DFT results

Cu2ZnSiTe3S (Cm), S vacancy, in the growth that favours it most
functional: r²SCAN with HSE06 band edges
formation energy (EF = Eg/2): 2.12 eV

cubic TiSrO₃ (Pm3̄m), Ni dopant on a Ti site, in the growth that favours it most
functional: r²SCAN with HSE06 band edges
remark: further charges may be stable; The perfect crystal gains by a distortion that a defect or a carrier set off in another calculation, so it is probably unstable at 0 K, and these numbers are for the undistorted form
formation energy (EF = Eg/2): 0.25 eV

MgSrB₂O₅ (P2₁/c), Al dopant on a Mg site, in the growth that favours it most
functional: r²SCAN with HSE06 band edges
formation energy (EF = Eg/2): -0.21 eV

YAM (Al₂Y₄O₉), Zr dopant on an Y site, site 4e at 0.02 0.1 0.31, in the growth that favours it most
functional: r²SCAN with HSE06 band edges
remark: further charges may be stable
formation energy (EF = Eg/2): -1.00 eV